First-principles data

formula; case; theory; remark; result
pristine Ru(0001); "F atom (bonded to C; F-C 1.34 Å; one of 3 alike) of intact adsorbed hexafluoroacetylacetone (enol), 0.99 nm⁻² coverage"; r2SCAN ΔSCF on r2SCAN+rVV10 geometries; its lab check passed, but had no case like this; core-level F 1s binding energy (from the Fermi level, calibrated to one measured line) 687.63 eV
dried a-SiO2 slab with a free OH coverage of 1.4 nm⁻² and strained Si exposed at the surface; "F atom (bonded to B; one of 3 alike) of intact adsorbed BF3, 0.69 nm⁻² coverage"; HSE06 ΔSCF on r2SCAN+rVV10 geometries; "its lab check passed, but had no case like this; one small patch, and a learned potential made the glass; the surface is metastable, as it has a lower form; at best metastable, as a reacted form is lower"; core-level F 1s binding energy (from the vacuum level of the adsorbate-free surface, calibrated to one measured line) 691.25 eV
H/Si(100)-(2×1) (1 ML, one H per dimer atom); "F atom (bonded to Si of the surface; one of 3 alike) of reacted ClF3 (split into Cl (on Si) and 3 × F (on Si)), 0.85 nm⁻² coverage"; HSE06 ΔSCF on r2SCAN+rVV10 geometries; other products may be lower; core-level F 1s binding energy (from the vacuum level of the adsorbate-free surface, calibrated to one measured line) 690.59 eV
fluorinated monoclinic HfO2(-111), with 18.3 F per nm²; "surface F atom (bonded to 2 Hf; 0.4 Å below the adsorbate-free surface's top heavy atom; one of 2 alike) beside intact adsorbed SiMe3Cl, coverage 0.76 per nm²"; PBEsol ΔSCF on r2SCAN+rVV10 geometries; "its lab check passed, but had no case like this; the surface is metastable, as it has a lower form; a bond of the surface opens"; core-level F 1s binding energy (from the vacuum level of the adsorbate-free surface, calibrated to one measured line) 692.03 eV
Mo(110), with half a layer of O in threefold hollows (2×1); "F atom (in C2F3O2; bonded to C; one of 3 alike) of reacted CF3COOH (split into C2F3O2 (on Mo) and H (on Mo)), coverage 0.89 per nm²"; r2SCAN ΔSCF on r2SCAN+rVV10 geometries; "its lab check passed, but had no case like this; other products may be lower"; core-level F 1s binding energy (from the Fermi level, calibrated to one measured line) 688.06 eV
clean (010)-oriented NiSi surface (Pnma convention, b shorter than a and c); "F atom (in C4F5; bonded to C; F-C 1.42 Å; one of 4 alike) of reacted hexafluorobutadiene (split into C4F5 (on Ni and Si) and F (on Si)), 0.89 nm⁻² coverage"; RPBE ΔSCF on r2SCAN+rVV10 geometries; "its lab check passed, but had no case like this; the thin slab distorts; the surface is metastable, as it has a lower form; other products may be lower"; core-level F 1s binding energy (from the Fermi level, calibrated to one measured line) 685.68 eV
bare (001) surface of C54-TiSi2; F atom (bonded to Si of the surface) of reacted NF3 (split into N (on Si and Ti), F (on Si) and 2 × F (on Ti)), 0.64 nm⁻² coverage; r2SCAN ΔSCF on r2SCAN+rVV10 geometries; "its lab check passed, but had no case like this; the thin slab distorts; the surface is metastable, as it has a lower form; other products may be lower"; core-level F 1s binding energy (from the Fermi level, calibrated to one measured line) 685.45 eV
clean α-Al2O3(0001) surface; "F atom (in F5Mo; bonded to Mo, and to Al of the surface; one of 3 alike) of the adsorbed product of the step MoF6 → MoF5* + F*, 0.73 nm⁻² coverage"; HSE06 ΔSCF on r2SCAN+rVV10 geometries; "its lab check passed, but had no case like this; the product may have lower forms; less sure, as electrons probably drifted into a level that the hole pulls down"; core-level F 1s binding energy (from the vacuum level of the adsorbate-free surface, calibrated to one measured line) 690.94 eV
SiO2 on Si0.75Ge0.25(001) pseudomorphic to Si; "added F atom (bonded to 2 Si at 1.67 to 2.02 Å with an angle of 134°; 1.9 Å into the amorphous SiO2 from the interface) at an O vacancy with added F (charge +1; 1.8 Å into the amorphous SiO2 from the interface) in a stack"; r2SCAN ΔSCF on HSE06 geometries; "atoms' shifts narrowly missed their lab check; one small model of the interface; the alloy is an ordered stand-in"; core-level F 1s binding energy (from the valence band maximum of Si0.75Ge0.25, calibrated to one measured line) 688.47 eV
clean (110)-oriented RuAl surface; "F atom (bonded to Al and Ru of the surface; one of 2 alike) of reacted CF3 (split into CF (on Ru) and 2 × F (on Al and Ru)), 1.00 nm⁻² coverage"; RPBE ΔSCF on r2SCAN+rVV10 geometries; "its lab check passed, but had no case like this; other products may be lower"; core-level F 1s binding energy (from the Fermi level, calibrated to one measured line) 684.22 eV
monoclinic ZrO2(-111) hydroxylated to 4.5 bridged OH groups/nm²; "F atom (bonded to Zr of the surface; accepting an H bond from O; one of 2 alike) of reacted ClF3 (split into ClF (on O) and 2 × F (on Zr)), 0.75 nm⁻² coverage"; r2SCAN ΔSCF on r2SCAN+rVV10 geometries; "its lab check passed, but had no case like this; other products may be lower"; core-level F 1s binding energy (from the vacuum level of the adsorbate-free surface, calibrated to one measured line) 688.59 eV
(0001)-oriented β-Si3N4 with surface concentrations of 6.0 × 10¹⁴ OH/cm² and 6.0 × 10¹⁴ NH/cm²; "F atom (bonded to N of the surface; accepting an H bond from O) of reacted F2 (split into HF (with H from the slab, with no bond to the surface) and F (on N)), 0.67 nm⁻² coverage"; PBEsol ΔSCF on r2SCAN+rVV10 geometries; "its lab check passed, but had no case like this; the surface is metastable, as it has a lower form; other products may be lower; less sure, as electrons probably drifted into a level that the hole pulls down"; core-level F 1s binding energy (from the vacuum level of the adsorbate-free surface, calibrated to one measured line) 691.81 eV
clean (10-10)-oriented AlN surface; "F atom (bonded to Al of the surface; F-surface Al 1.68 Å) of reacted SF6 (split into F3S (on N) and 3 × F (on Al)), 1.08 nm⁻² coverage"; r2SCAN ΔSCF on r2SCAN+rVV10 geometries; "its lab check passed, but had no case like this; other products may be lower"; core-level F 1s binding energy (from the vacuum level of the adsorbate-free surface, calibrated to one measured line) 688.70 eV
bare β-Ga2O3(010); "F atom (in C5HF6O2; bonded to C; F-C 1.33 Å; one of 3 alike) of reacted hexafluoroacetylacetone (enol) (split into C5HF6O2 (on Ga and O) and H (on O)), coverage 0.73 per nm²"; r2SCAN ΔSCF on r2SCAN+rVV10 geometries; "its lab check passed, but had no case like this; the surface is metastable, as it has a lower form; other products may be lower"; core-level F 1s binding energy (from the vacuum level of the adsorbate-free surface, calibrated to one measured line) 694.24 eV
pristine W(110); F atom (bonded to Hf) of intact adsorbed HfF4, 0.88 nm⁻² coverage; RPBE ΔSCF on r2SCAN+rVV10 geometries; its lab check passed, but had no case like this; core-level F 1s binding energy (from the Fermi level, calibrated to one measured line) 684.57 eV
amorphous InGaZnO4 bearing 6.9 OH groups per square nanometer; F atom (bonded to B, and to Ga of the surface) of intact adsorbed BF3, 0.86 nm⁻² coverage; HSE06 ΔSCF on r2SCAN+rVV10 geometries; "its lab check passed, but had no case like this; one small patch, and a learned potential made the glass; the surface is metastable, as it has a lower form; partly dissociated, with a bond stretched by over 18%; a bond of the surface opens"; core-level F 1s binding energy (from the vacuum level of the adsorbate-free surface, calibrated to one measured line) 690.97 eV